Computed values

[DFT-HSE06] TlDyS2 (R-3m) (remark: 4f levels left out): computed VBM–CBM gap = 2.1 eV
[DFT-HSE06] Mg5Ga6O14 (Cmc21, #36): computed VBM–CBM gap = 4.4 eV
[DFT-HSE06] SrTi2O4 (Cmcm, #63): computed VBM–CBM gap = 2.0 eV
[DFT-r2SCAN] Be8Ge8BiP15 (P1, #1): computed VBM–CBM gap = 0.9 eV
[DFT-HSE06] BaTa2Se4 (Pbcn, #60): computed VBM–CBM gap = 0.9 eV
[r2SCAN+rVV10] CsHf4N5 (P21/m, #11): computed VBM–CBM gap = 0.0 eV
[DFT-HSE06] wurtzite-stannite Ag2HgSnSe4: computed VBM–CBM gap = 0.4 eV
[DFT-HSE06] KBa7Sr7Gd(O2)16 (P1, #1): computed VBM–CBM gap = 4.6 eV
[DFT-HSE06] LiMgInS3 (Imm2, #44): computed VBM–CBM gap = 2.0 eV